First-principles data

(0001) NaRhSe$_{2}$ surface [R$\bar{3}$m] / r2SCAN+rVV10 / γ$_{surf}$ 0.69 J/m2
(110) CaNiGe$_{2}$ surface [Cmcm], NM calculation / GGA-PBEsol / γ$_{surf}$ 0.99 J/m2